DFT results

- VWS2Te2 [P3m1]: r²SCAN+rVV10 volume 21.7 Å³ per atom
- Cu4TiTe4 [I-42m]: AM05 volume 23.3 Å³ per atom